Computed values

Calculations on Li2Se2 (space group P63/mmc, hexagonal) with HSE06 hybrid DFT yield a calculated Eg (direct) of 1.12 eV and a calculated fundamental gap including spin–orbit effects of 0.97 eV.
With r2SCAN+rVV10, we obtain for CaAg2S2 (space group P41212, tetragonal) an E_f of -1.02 eV per atom.